DFT results

Calculations on TiScSi2 [Pbcm, orthorhombic] with DFT (r2SCAN) yield a net spin moment of 0.0 μB per atom.
With DFT (PBE), we obtain for NpKTe2 [R-3m, rhombohedral] a net spin moment of 1.0 μB per atom.
Calculations on cesium cadmium fluoride [Pm-3m, cubic] with HSEsol yield a net spin moment of 0.0 μB per atom.
With r²SCAN+rVV10, we obtain for Cu2GeTeI2 [P3m1] a net spin moment of 0.0 μB per atom.
With r²SCAN+rVV10, we obtain for LiRbSiP2 [P4222, tetragonal] a net spin moment of 0.0 μB per atom.
Calculations on Al2ZnNi2 [P-3m1, trigonal] with DFT (r2SCAN) yield a net spin moment of 0.0 μB per atom.
With DFT (PBE), we obtain for Rb2Tl3Hf2F13 [C2/m] a net spin moment of 0.0 μB per atom.
Calculations on GaZr2 [I4/mcm, tetragonal] with DFT (PBE) yield a net spin moment of 0.0 μB per atom.
Calculations on Re3Ti3Si2B [P-6, hexagonal] with DFT (r2SCAN) yield a net spin moment of 0.0 μB per atom.
With DFT (r2SCAN), we obtain for Li3Cs3SbAs [R3m, rhombohedral] a net spin moment of 0.0 μB per atom.
With DFT (PBE), we obtain for FeRbS2 [C2/c, monoclinic] a net spin moment of 0.0 μB per atom.
Calculations on Al4V2O11 [P321] with r²SCAN+U yield a net spin moment of 0.0 μB per atom.
With DFT (r2SCAN), we obtain for Ce3Si [Pm-3m] a net spin moment of 0.9 μB per atom.
With DFT (r2SCAN), we obtain for CuAl2-type RhZr2 a net spin moment of 0.0 μB per atom.
Calculations on PtOsLuGd [F-43m, cubic] with DFT (r2SCAN) yield a net spin moment of 1.7 μB per atom.
With DFT (r2SCAN), we obtain for rock-salt CaS [Fm-3m] a net spin moment of 0.0 μB per atom.